Simulation summary

compound & symmetry & case & functional & theoretical electronic band gap [eV] \\
\hline
HgGa$_4$Sb$_4$Te(11$\bar{2}$0) slab & R3m, #160 & slab thickness = 6.5 Å & hybrid DFT (HSE06) & 0.75 \\
YWB4 & Pbam & (010) surface, 17.4 Å film & r²SCAN+D3(BJ) & 0.00 \\